HSE06 run on m-zirconium(IV) oxide, vacancy on the oxygen sublattice (V_O), O site type: 4 × Zr at mean 2.21 Å, spin polarization 1 μB at q = +1 and 0 μB at q = 0, metastable minimum used for q = +1 (remark: the host also self-traps holes; such barriers missed their lab check, and real ones can be far lower) finished: hole capture barrier E_b (classical, CCD, initial charge state q = 0) = 2.36 eV, hole capture barrier from Marcus theory (initial charge state 0) = 2.20 eV
BEEF-vdW on rev-vdW-DF2 geometries run on pristine (111) facet of Au, ordered monolayer of the phosphonic acid C12H27O3P (R-PO(OH)2 → RPO3* + H2, R = dodecyl) (remark: this kind of calculation missed its lab check; without the herringbone reconstruction) finished: surface coverage that minimizes the energy per molecule (out of 3.43, 3.92 and 4.58) = 3.43 molecules/nm²
r2SCAN+rVV10//rev-vdW-DF2 run on reaction RuO(PhEt)* → RuO* + PhEt* on Ru(10-11), PhEt: ethylbenzene (remark: the same calculation in rev-vdW-DF2 missed its lab check) finished: transition-state energy relative to the adsorbed reactant = 0.31 eV
HSE06 run on an interstitial N2 molecule in amorphous InGaZnO4 of low density (5.53 g/cm³), at a site beside a void where it rests at charge 0 as an N2 molecule, with N bonded to no metal, and N bonded to no metal, Fermi level at the conduction band minimum, against N2 gas (remark: a learned potential made the glass; not checked against measurements; without dispersion; one site in one model) finished: energy required to form the defect in charge state 0 = 1.34 eV
ωB97M-V/SMD//B3LYP-D4 run on cleavage of the Si–O bond by H3PO4 in water for the SiF3-OGe(OH)3 cluster model of oxidized SiGe, associative pathway, 3 additional explicit waters, etchant concentration 1 mol/L (remark: this method missed its lab check) finished: E_elec(RC) rel. to isolated reactants = -54.7 kJ mol⁻¹, ΔE‡_el (separated reactants → TS1, Si-O bond formation) = -59.3 kJ mol⁻¹, electronic energy of INT1 (adduct) relative to the isolated reactants = -70.8 kJ mol⁻¹, electronic energy of the second transition state (formation of the Si–O bond) with respect to the isolated reactants = -54.3 kJ mol⁻¹, electronic energy of the addition intermediate Int2 relative to the separated-reactant asymptote = -70.5 kJ mol⁻¹, relative electronic energy of TS3 (H transfer, separated reactants set to zero) = -57.2 kJ mol⁻¹
r2SCAN+rVV10 run on zinc-blende indium monophosphide, titanium substitutional on indium (Ti_In) finished: nearest-neighbour distance d_NN of Ti (neighbour: P), charge +1 = 2.42 Å, off-center distance of the Ti dopant, charge state +1 = 0.06 Å, nearest-neighbour distance d_NN of Ti (neighbour: P), charge 0 = 2.45 Å, off-center distance of the Ti dopant, charge state 0 = 0.06 Å
ωB97M-V/SMD//B3LYP-D4 run on cleavage of the Si–Cl bond in SiH(SiH3)2–Cl (a cluster model of halogen-etched silicon) by HF in aqueous solution, associative pathway, 3 additional explicit waters, etchant concentration 1 mol/L (remark: this method missed its lab check) finished: ΔG_RC relative to isolated reactants (T = 25 °C) = 26.6 kJ mol⁻¹, G_rel of the 1st TS (Si–F formation with 2-fold H transfer, 25 °C, separated reactants as reference) = 32.6 kJ mol⁻¹, Gibbs energy of the addition intermediate at 25 °C measured from the isolated reactants = 2.6 kJ mol⁻¹, G(product complex) − G(separated reactants) at 25 °C = -7.5 kJ mol⁻¹
r2SCAN+rVV10 run on a-HfO2 with an OH site density of 6.7 sites/nm², reaction [C5H7O2]* + MoCl5 → Cl* + [C5H7O2]MoCl4* at a full inhibitor layer of acetylacetone (enol) (bound by Hacac + OH* → C5H7O2* + H2O; 3.3 per nm²), less one molecule per cell,, in-plane cell area 1.19 nm² (remark: not checked against measurements; one patch of a glass that a learned potential made) finished: energy of the adsorbed products relative to the separated reactants = -0.33 eV
r2SCAN+rVV10//rev-vdW-DF2 run on loss of one H atom from adsorbed CHCCHCCH to the Al/Co-terminated CoAl(110) surface, leaving CHCCHCC* and H* (remark: not checked against measurements; the slab's lower magnetic state isn't used) finished: reaction energy for separately adsorbed reactants and products = -0.09 eV
PBEsol + Boltzmann transport with a constant relaxation time run on CuBe in Pm-3m, r2SCAN structure (remark: the same calculation in r2SCAN missed its lab check on Hall coefficients for a constant mean free path) finished: normal Hall coefficient at 295 K (low field, negative for n-type conduction) = 0.323 ×10⁻¹⁰ m³/C
PBE0-D3(BJ) run on gas-phase reaction SiCl3N(C(CH3)(NCH(CH3)2))(CH(CH3)2) → CH3CH(CH3)NC(CH3)NC(CH3)CH3 + SiHCl3 (remark: the same calculation in ωB97M-V missed its lab check on main-group barriers) finished: Eyring activation enthalpy at 298 K (single step) = 212.0 kJ mol⁻¹, activation entropy ΔS‡ at 298 K, 1 bar, one step = -7 J/(mol K)
r2SCAN run on interstitial C at the metastable form of the Σ5 (310)[001] symmetric tilt grain boundary in θ-CuAl2, 1 solute atom per 0.91 nm² (remark: not checked against measurements; a lower structure may exist) finished: Rice-Wang embrittlement energy per solute atom, signed negative for embrittlers and positive for cohesion enhancers, solute not redistributed after cleavage = 0.16 eV, solute-induced change in work of separation, without solute migration to a more stable surface site = 0.03 J/m2, ΔE_seg,FS of an interstitial solute from bulk CuAl2, no solute repositioning after cleavage (negative if bound) = -0.52 eV
ωB97X-D3(BJ) run on gas-phase reaction Ru(chd)(CO)2 + SiH3NHSiH3 → RuH(N(SiH3)2)(chd)(CO)2, second reactant: a molecular model of an imide bridge; surface modeled: silicon nitride; chd: 1,3-cyclohexadiene finished: first reactant's Hirshfeld charge on ruthenium = 0.30 e, length of the reacting H–N bond in the second reactant = 1.01 Å, Mayer bond order (MBO) of the reactive H–N bond in the second reactant = 0.91
ωB97M-V//ωB97X-D3(BJ) run on gas-phase dissociative ionization e⁻ + SnMe3(SMe) → SnMe2(SMe) + CH3⁺ + 2 e⁻ (remark: not checked against measurements) finished: thermochemical threshold E_th(0 K) = 12.64 eV
r2SCAN molecular dynamics run on a-SiO2 with 1.4 free OH/nm², one impact of a neutral 25 eV Ar atom, incident along the normal, aimed at a point 0.1 Å from the middle of the widest gap between the top atoms, on a line that passes 0.78 Å from O 3.4 Å below the top and 1.48 Å from Si 3.7 Å below the top, slab at 0 K, depths below the host's highest atom, negative above it (remark: one trajectory, not a mean; a learned potential made the glass) finished: instantaneous separation r between the projectile and its nearest neighbour at 1.2 fs = 3.34 Å, instantaneous separation r between the projectile and its nearest neighbour at 7.1 fs = 2.96 Å, instantaneous separation r between the projectile and its nearest neighbour at 13 fs = 2.69 Å, instantaneous separation r between the projectile and its nearest neighbour at 19.1 fs = 2.17 Å, instantaneous separation r between the projectile and its nearest neighbour at 25.6 fs = 1.77 Å, instantaneous separation r between the projectile and its nearest neighbour at 27.1 fs = 1.76 Å
rev-vdW-DF2//r2SCAN+rVV10 run on model native oxide of Cu: Cu2O(100), bridging OH coverage 5.6 per nm², reaction [C6H6N]* + MoCl5 → Cl* + [C6H6N]MoCl4 at a full inhibitor layer of aniline (bound by aniline + OH* → C6H6N* + H2O; 4.2 per nm²), less one molecule per cell,, in-plane cell area 1.43 nm² (remark: not checked against measurements; a structure isn't fully relaxed; from a constrained structure, not a true saddle) finished: saddle-point energy relative to the isolated reactants = 0.21 eV